Computed values

## monoclinic Ca3YSc2Pt6 (C2, No. 5)
r²SCAN results
avg. distance from Y to its 7 NNs: 2.979 Å
avg. distance from Sc to its 7 NNs: 2.895 Å

## monoclinic La2NdYPd4 (Cm, No. 8)
GGA-PBEsol results
avg. distance from Y to its 7 NNs: 3.009 Å
avg. distance from Nd to its 7 NNs: 3.040 Å